{"compound": "Ti₃S", "space_group": "Cmcm", "system": "(110) facet, film 9.4 angstroms in thickness", "method": "HSE12", "density of states within about 0.2 eV of the Fermi level [states/eV per atom]": 0.339}